Simulation summary

La4N2TeSe2 (C2/m, No. 12) by r2SCAN and r2SCAN+rVV10 → ε_inf 6.69, ionic dielectric constant 10.8, refr. index 2.59, double refraction 0.143, below-bandgap Fresnel reflectance 0.196, α_el 39.8 Å³ per formula unit
Ca4ZrTi3Si4O20 (P-1) by r²SCAN → ε_inf 3.91, ionic dielectric constant 23.2, refr. index 1.98, double refraction 0.173, below-bandgap Fresnel reflectance 0.108, α_el 44.4 Å³ per formula unit
TlBF4 (Pnma, No. 62) by HSE06 → ε_inf 2.24, refr. index 1.50, double refraction 0.004, below-bandgap Fresnel reflectance 0.040, α_el 6.44 Å³ per formula unit
Ba4SrTe5 (I4/mmm, No. 139) by HSE06 → ε_inf 5.28, refr. index 2.30, double refraction 0.001, below-bandgap Fresnel reflectance 0.155, α_el 59.0 Å³ per formula unit